Simulation summary

r2SCAN meta-GGA gives NaReGe4 in I4/mcm a density of 6.68 g/cm³, an energy above competing phases of 137 meV/atom, a cohesive energy of 3.96 eV/atom and a states at Fermi level of 0.24 per eV per atom.
r2SCAN meta-GGA predicts that SnRhMn in P4/nmm, #129 has a density of 8.41 g/cm³, a cohesive energy of 4.35 eV/atom and a states at Fermi level of 0.344 per eV per atom.
r2SCAN meta-GGA predicts that MoCr3S6 in R-3, #148 has a density of 4.18 g/cm³, an energy above competing phases of 52 meV/atom and a cohesive energy of 4.33 eV/atom.
r2SCAN+U+rVV10 gives VNbRb2Cl6 in P-3m1, #164 a density of 3.42 g/cm³ and an energy above competing phases of 74 meV/atom.
r2SCAN meta-GGA predicts that AlCu5S4 in P-42m, #111 has a density of 4.96 g/cm³ and a cohesive energy of 3.88 eV/atom.
r2SCAN meta-GGA predicts that Al2BeS4 in I-42m, #121 has a density of 2.36 g/cm³, an energy above competing phases of -12 meV/atom and a cohesive energy of 4.51 eV/atom.
r2SCAN meta-GGA gives Au2ZrScSi2 in P-6m2, #187 a density of 9.26 g/cm³, a cohesive energy of 5.02 eV/atom and a states at Fermi level of 0.39 per eV per atom.
r2SCAN+U gives Tc2TiBa3O9 in Amm2, #38 a density of 6.79 g/cm³ and an energy above competing phases of -1 meV/atom.
r2SCAN meta-GGA gives Mn4Ni4PtZn in R-3m a density of 9.24 g/cm³, an energy above competing phases of 36 meV/atom, a cohesive energy of 4.21 eV/atom and a states at Fermi level of 0.44 per eV per atom.
GGA-PBE predicts that RuTiP in P-62m, #189 has a density of 7.20 g/cm³, an energy above competing phases of 13 meV/atom, a cohesive energy of 6.20 eV/atom and a states at Fermi level of 0.96 per eV per atom.
r2SCAN+rVV10 gives LiOH in Imm2, #44 a density of 1.88 g/cm³, an energy above competing phases of 102 meV/atom and a cohesive energy of 3.83 eV/atom. Experimentally, LiOH (P4/nmm) has a density of 1430 kg/m³ and a cohesive energy of 1111.1 kJ/mol (298.15 K, atomisation enthalpy at 298 K).
r2SCAN meta-GGA gives Os2SiB in Pnma, #62 a density of 14.99 g/cm³, a cohesive energy of 6.95 eV/atom and a states at Fermi level of 0.392 per eV per atom.
r2SCAN+rVV10 predicts that BiGdO4 in I4_1/a, #88 has a density of 8.86 g/cm³, an energy above competing phases of 8 meV/atom and a cohesive energy of 5.26 eV/atom.
r2SCAN meta-GGA gives NiTlCl3 in P6_3/mmc, #194 a density of 5.13 g/cm³, an energy above competing phases of -16 meV/atom and a cohesive energy of 3.26 eV/atom.
rev-vdW-DF2 gives GeBrCl in C2/m, #12 a density of 3.67 g/cm³ and an energy above competing phases of 8 meV/atom.
GGA-PBE gives PbTl2F4 in I4/mmm, #139 a density of 7.02 g/cm³, an energy above competing phases of 0 meV/atom and a cohesive energy of 3.66 eV/atom.
r2SCAN+rVV10 predicts that GaCs3F6 in C2/m, #12 has a density of 4.80 g/cm³ and a cohesive energy of 4.16 eV/atom.
r2SCAN+U predicts that double perovskite WCuSr2O6 has a density of 6.93 g/cm³ and an energy above competing phases of 16 meV/atom.
r2SCAN+D4 gives SbSeOF7 in P1, #1 a density of 3.89 g/cm³ and an energy above competing phases of 7 meV/atom.
r2SCAN+U predicts that Ba3Cr2O8 in C2 has a density of 5.24 g/cm³ and an energy above competing phases of -34 meV/atom. Measurements on Ba3Cr2O8 (hexagonal, R-3m) find a density of 5.25 g/cm³ (298 K).
r2SCAN+U gives Mn2MoO5 in I41/amd a density of 4.18 g/cm³ and an energy above competing phases of 110 meV/atom.
r2SCAN meta-GGA predicts that AlGe2 in P4_2/ncm, #138 has a density of 4.05 g/cm³, a cohesive energy of 3.59 eV/atom and a states at Fermi level of 0.343 per eV per atom.
r2SCAN meta-GGA gives CrNi3B4 in Pmm2 a density of 7.05 g/cm³, an energy above competing phases of 38 meV/atom, a cohesive energy of 5.55 eV/atom and a states at Fermi level of 0.31 per eV per atom.
r2SCAN meta-GGA predicts that FePtSb4 in P2/m has a density of 9.14 g/cm³, an energy above competing phases of 52 meV/atom, a cohesive energy of 3.64 eV/atom and a states at Fermi level of 0.23 per eV per atom.